Calculated properties

Compound  Space group  Functional  Result
C17H17N3O  P2_1  hybrid DFT (HSE06)  calculated smallest direct band-gap energy E_g,dir 4.49 eV; bandgap calculated with spin–orbit coupling (SOC) 4.49 eV
Co5RhO8  R-3m  r²SCAN+U  closest Co–O contact distance 1.92 angstrom; closest Rh–O contact distance 2.02 angstrom